## ZrAl3(001)/CaSe(100)
r²SCAN+rVV10 results
remark: this method failed a lab check: work of separation
work of separation: 1.37 J/m²